1. lutetium scandium indium nitride (Lu$_2$Sc$_2$InN$_5$) in C2: DFT (PBEsol) orientationally averaged effective hole mass (harmonic average) 0.434 m0
2. tetragonal SnTiO3 in P4mm: DFT-LDA orientationally averaged effective hole mass (harmonic average) 0.463 m0
3. Sr$_4$O$_3$F$_2$ in C2/m: r2SCAN meta-GGA (remark: doubtful) orientationally averaged effective hole mass (harmonic average) 2.185 m0
4. InAl4P2As3 in Cm: DFT (PBEsol) orientationally averaged effective hole mass (harmonic average) 0.262 m0
5. YAgSTe in P2$_1$: DFT-LDA orientationally averaged effective hole mass (harmonic average) 0.495 m0
6. Tl$_2$InN$_3$O$_6$ in C2: HSE06 hybrid DFT orientationally averaged effective hole mass (harmonic average) 1.923 m0
7. NaTaN2 in I-42d: DFT-LDA (remark: doubtful) orientationally averaged effective hole mass (harmonic average) 1.285 m0
8. TeAsCl in P3m1, sheet, N = 2 layers: DFT-LDA orientationally averaged effective hole mass (harmonic average) 0.819 m0